First-principles data

With PBE0-D3(BJ) on r2SCAN+rVV10 geometries, we obtain for one He atom in non-crystalline CaMgSi2O6 (most favorable site in one cell, center to nearest glass atom 2.39 Å before insertion, shortest contact after insertion 2.43 Å for He–Ca) (remark: not checked against measurements; a learned potential made the glass) a gas insertion energy E_ins (w.r.t. the free gas, negative for binding) of 0.07 eV.

Calculations on interstitial Cd in NbC (space group Fm-3m) with RPBE on r2SCAN geometries (remark: not checked against measurements; the ideal crystal is unstable in this method; it pushes an atom of C off its site) yield a solution energy of Cd relative to bulk Cd of 9.93 eV.